Compound  Space group  Functional  Remark  E_f [eV per atom]  expt.
ordered W0.75Mo0.25  P-1, No. 2  PET-OMAD-S (machine-learned potential)  -  0.0  -
ordered Zn0.5Hg0.5S0.5Se0.5  R3m, No. 160  PW91  -  -0.6  -
stannite-type Cu2ZnSnSe4  -  GGA-PBEsol  -  -0.4  Cu2ZnSnSe4 (I-4): formation enthalpy -391.91 kJ/mol (298 K, calorimetry from elements)
AlB4N5  R3m  WC  doubtful: it includes the strain energy of another functional's geometry  -1.4  -
TiPdGe  P4/nmm, No. 129  GGA-PBEsol  -  -0.5  -
AgY2Zn8In  Pmmm, No. 47  GGA-PBE  -  -0.3  -
Cu3FeNi2O6  C2/m, No. 12  PBE+U  -  -1.1  -
Al3P2As  Cm  r²SCAN  -  -0.7  -
ordered AlP0.75As0.25  Amm2, No. 38  GGA-PBE  -  -0.6  -
ordered Ga0.4Al0.6P0.6As0.4  R3m, No. 160  GGA-PBE  -  -0.5  -
YMgBiSb  P4/nmm  GGA-PBE  -  -0.6  -
GaAlNP  P3m1  r²SCAN  -  -0.6  -
Ge2BiGaTe5  P3m1, No. 156  rev-vdW-DF2  -  -0.1  -
ordered MgS0.2Te0.8  R3m, No. 160  r²SCAN  -  -1.1  -
Sr2CuWO6  Fm-3m, No. 225  GGA-PBEsol  -  -2.3  -
LiAsSe2  P4/mmm, No. 123  PET-MAD-S 1.6 (machine-learned potential)  -  -0.5  -